Computed values

At the r²SCAN level, cleavage through a sheet of Nb on Ti sites in the (100) plane of TiN (space group Fm-3m) (2.79 Nb per nm² or 1 per 4 primitive cells of the plane, neutral cell, cut between atomic planes 2.12 Å apart, with Ti and N outermost on both sides) shows a tensile stress across the cleavage plane when rigidly opened by 0.25 Å of 30.0 GPa, a tensile stress across the cleavage plane when rigidly opened by 0.38 Å of 32.5 GPa, a tensile stress across the cleavage plane when rigidly opened by 0.45 Å of 32.1 GPa, a tensile stress across the cleavage plane when rigidly opened by 0.65 Å of 27.4 GPa, a tensile stress across the cleavage plane when rigidly opened by 0.9 Å of 19.2 GPa and a tensile stress across the cleavage plane when rigidly opened by 1.4 Å of 7.61 GPa.
At the r²SCAN level, cleavage fracture on a (0001) plane decorated with Zr_Ru substitutional defects in Ru (space group #194) (Zr areal density 3.95 nm⁻², i.e. 1 per 4 in-plane primitive cells, uncharged cell, interlayer spacing 2.13 Å at the cut) shows a tensile stress across the cleavage plane when rigidly opened by 2.2 Å of 7.66 GPa.
According to r²SCAN, (0001) cleavage of Mg (space group #194) (bulk interplanar distance at the cut d = 2.57 Å) has a tensile stress across the cleavage plane when rigidly opened by 0.15 Å of 3.68 GPa, a tensile stress across the cleavage plane when rigidly opened by 0.3 Å of 5.98 GPa, a tensile stress across the cleavage plane when rigidly opened by 0.45 Å of 7.25 GPa, a tensile stress across the cleavage plane when rigidly opened by 0.6 Å of 7.73 GPa, a tensile stress across the cleavage plane when rigidly opened by 0.64 Å of 7.74 GPa and a tensile stress across the cleavage plane when rigidly opened by 0.8 Å of 7.49 GPa.
According to GGA-PBEsol, decohesion at a (0001) layer of vanadium atoms substituting for cobalt in Co (space group #194) (V areal density 4.78 nm⁻², i.e. 1 per 4 in-plane primitive cells, uncharged cell, interlayer spacing 1.98 Å at the cut) has a tensile stress across the cleavage plane when rigidly opened by 0.57 Å of 36.6 GPa.
At the r²SCAN level, (100) cleavage of TaP (tantalum phosphide) (space group #109) (NbAs-type structure, a cut that shares one atomic plane's atoms between the two sides, with P outermost on one side and Ta and P on the other) (remark: r2SCAN probably overstates the clean faces' magnetism) shows a tensile stress across the cleavage plane when rigidly opened by 1.4 Å of 25.2 GPa, a tensile stress across the cleavage plane when rigidly opened by 1.9 Å of 12.2 GPa, a tensile stress across the cleavage plane when rigidly opened by 2.6 Å of 3.71 GPa and a tensile stress across the cleavage plane when rigidly opened by 3.6 Å of 0.90 GPa.
At the r²SCAN level, cleavage fracture on a (111) plane decorated with Au_Ir substitutional defects in Ir (space group #225) (Au areal density 3.91 nm⁻², i.e. 1 per 4 in-plane primitive cells, uncharged cell, interlayer spacing 2.22 Å at the cut) shows a tensile stress across the cleavage plane when rigidly opened by 0.25 Å of 31.2 GPa, a tensile stress across the cleavage plane when rigidly opened by 0.45 Å of 35.7 GPa, a tensile stress across the cleavage plane when rigidly opened by 0.65 Å of 32.7 GPa, a tensile stress across the cleavage plane when rigidly opened by 0.9 Å of 25.5 GPa, a tensile stress across the cleavage plane when rigidly opened by 1.4 Å of 13.0 GPa and a tensile stress across the cleavage plane when rigidly opened by 2.2 Å of 3.90 GPa.
According to r²SCAN, cleavage through a sheet of Nb on Mo sites in the (100) plane of Mo (space group Im-3m) (2.52 Nb per nm² or 1 per 4 primitive cells of the plane, neutral cell, cut between atomic planes 1.58 Å apart) (remark: may be of another magnetic state; r2SCAN probably overstates the clean faces' magnetism) has a tensile stress across the cleavage plane when rigidly opened by 0.25 Å of 30.8 GPa, a tensile stress across the cleavage plane when rigidly opened by 0.45 Å of 40.4 GPa, a tensile stress across the cleavage plane when rigidly opened by 0.65 Å of 42.2 GPa, a tensile stress across the cleavage plane when rigidly opened by 0.9 Å of 39.5 GPa, a tensile stress across the cleavage plane when rigidly opened by 1.4 Å of 28.6 GPa and a tensile stress across the cleavage plane when rigidly opened by 2.2 Å of 12.1 GPa.
At the r²SCAN level, cleavage fracture on a (111) plane decorated with Y_Rh substitutional defects in Rh (space group #225) (Y areal density 4.0 nm⁻², i.e. 1 per 4 in-plane primitive cells, uncharged cell, interlayer spacing 2.19 Å at the cut) (remark: r2SCAN probably overstates the clean faces' magnetism) shows a tensile stress across the cleavage plane when rigidly opened by 2.2 Å of 5.09 GPa.
At the r²SCAN level, (100) cleavage of CuZn intermetallic (space group #221) (split across an interplanar gap of 1.46 Å, exposing zinc on one face and copper on the opposite face) shows a tensile stress across the cleavage plane when rigidly opened by 1.05 Å of 16.9 GPa, a tensile stress across the cleavage plane when rigidly opened by 1.4 Å of 12.9 GPa, a tensile stress across the cleavage plane when rigidly opened by 1.9 Å of 7.98 GPa, a tensile stress across the cleavage plane when rigidly opened by 2.6 Å of 3.56 GPa and a tensile stress across the cleavage plane when rigidly opened by 3.6 Å of 1.08 GPa.
According to r²SCAN, (0001) cleavage of Ti5Si3 (titanium silicide) (space group #193) (Mn5Si3-type structure, cut between atomic planes 1.28 Å apart, with Ti outermost on one side and Ti and Si on the other) (remark: r2SCAN probably overstates the clean faces' magnetism) has a tensile stress across the cleavage plane when rigidly opened by 0.15 Å of 13.3 GPa, a tensile stress across the cleavage plane when rigidly opened by 0.3 Å of 21.5 GPa, a tensile stress across the cleavage plane when rigidly opened by 0.45 Å of 25.2 GPa, a tensile stress across the cleavage plane when rigidly opened by 0.6 Å of 26.9 GPa, a tensile stress across the cleavage plane when rigidly opened by 0.65 Å of 27.0 GPa and a tensile stress across the cleavage plane when rigidly opened by 0.8 Å of 25.9 GPa.
At the r²SCAN level, cleavage fracture on a (100) plane decorated with Ge_Cu substitutional defects in Cu (space group #225) (Ge areal density 3.92 nm⁻², i.e. 1 per 4 in-plane primitive cells, uncharged cell, interlayer spacing 1.79 Å at the cut) shows a tensile stress across the cleavage plane when rigidly opened by 0.25 Å of 16.6 GPa, a tensile stress across the cleavage plane when rigidly opened by 0.45 Å of 20.5 GPa, a tensile stress across the cleavage plane when rigidly opened by 0.53 Å of 20.8 GPa, a tensile stress across the cleavage plane when rigidly opened by 0.65 Å of 20.3 GPa, a tensile stress across the cleavage plane when rigidly opened by 0.9 Å of 17.6 GPa and a tensile stress across the cleavage plane when rigidly opened by 1.4 Å of 10.6 GPa.
At the r²SCAN level, (100) cleavage of SiO2 (space group #136) (rutile structure, cleaved between atomic layers 0.47 Å apart, both surfaces O-terminated) shows a tensile stress across the cleavage plane when rigidly opened by 0.15 Å of 28.1 GPa, a tensile stress across the cleavage plane when rigidly opened by 0.3 Å of 40.8 GPa, a tensile stress across the cleavage plane when rigidly opened by 0.45 Å of 43.5 GPa, a tensile stress across the cleavage plane when rigidly opened by 0.6 Å of 40.6 GPa, a tensile stress across the cleavage plane when rigidly opened by 0.8 Å of 32.8 GPa and a tensile stress across the cleavage plane when rigidly opened by 1.05 Å of 22.3 GPa.